According to r2SCAN with HSE06 band edges + a polaron self-interaction correction, Nb at the Bi position in ferroelectric Bi$_{2}$O$_{9}$SrTa$_{2}$ (remark: less sure for a partly filled d or f shell; the host's gap is unsure) has a (2+/1+) CTL above the VBM of 3.32 eV and a (2+/1+) CTL below the CBM of 0.45 eV.
According to DFT (r2SCAN), a V_O–S complex near the a-Al$_{2}$O$_{3}$/bixbyite In$_{2}$O$_{3}$(001) interface (0.0 Å from interface 1, on the bixbyite In$_{2}$O$_{3}$ side) (remark: one site in one model; not checked against measurements) has a sulfur binding energy (positive when bound, relative to the free atom) for a charge-conserving reaction at q = 0 of 5.14 eV, an E$_{bind}$ referenced to a free S atom (Fermi energy at the VBM of bixbyite-phase In$_{2}$O$_{3}$, positive if favorable) of 2.19 eV, an energy cost of removing the bound S as a free atom with E$_{F}$ at mid-gap of bixbyite-phase In$_{2}$O$_{3}$ of 3.85 eV and an E$_{b}$ vs. free S atom (E$_{F}$ = E$_{c}$ of bixbyite In$_{2}$O$_{3}$, > 0 if bound) of 5.14 eV.
According to PBE0-D3(BJ) on r2SCAN+rVV10 geometries, the reaction Si-CH3 + HF → Si-F + CH4 of one molecule with one Si-CH3 bond in hydrogenated amorphous silicon carbonitride (SiCN:H) with 39% H (modelled as Si36N22C28H54) (at one 1.87 Å bond picked for a low transition state, with the attacked Si bonded to 2 N and 2 C, and the leaving C to 3 H and 1 Si at angles of 110°, 111° and 113° to the bond) (remark: the glass is a bond-switching model) has a computed HOMO–LUMO gap at Γ of the initial molecule-free cell of 5.67 eV, a computed E$_{g}$(Γ) of the cell in the reactant complex of 5.69 eV, a computed zone-center band gap of the transition-state supercell of 5.67 eV and a computed Γ-point electronic gap of the cell in the reaction's final state of 5.68 eV.
According to hybrid DFT (HSE06), missing O atom with H added, near the boundary of amorphous Al$_{2}$O$_{3}$ on amorphous InGa$_{3}$Zn$_{2}$O$_{8}$ (1.2 angstroms inside the Al$_{2}$O$_{3}$ (amorphous) from interface 1) (remark: one site in one model; a nearby site is lower; a lower state of another sort isn't counted; includes a wider rearrangement of the stack; a lower structure may be missing; the passivant doesn't stay bonded at the defect; its depth differs with its charge; not checked against measurements) has a passivation reaction energy referenced to H$_{2}$ molecules, with the Fermi level at mid-gap of amorphous InGa$_{3}$Zn$_{2}$O$_{8}$ (negative = exothermic) of -1.85 eV.